VASP (PBEsol) run on CdTe-based alloy (MgTe fraction: 25%, dopant: As, doping level: 10^17.5/cm³, growth temp.: 500 °C, anion share: 0.5) finished: log10 of the number of compensating elementary charges per cm³ = 12.17, dopant chemical potential relative to saturation = -0.0458 eV
VASP (PBEsol) run on sodium-doped SnSe with a dopant concentration of 10^19.03 cm⁻³, annealed at 250 °C after growth at 380 °C, an anion share of 1 and a hydrogen partial pressure of 10^−2 bar (remark: an upper limit) finished: log10 of the number of compensating elementary charges per cm³ = 12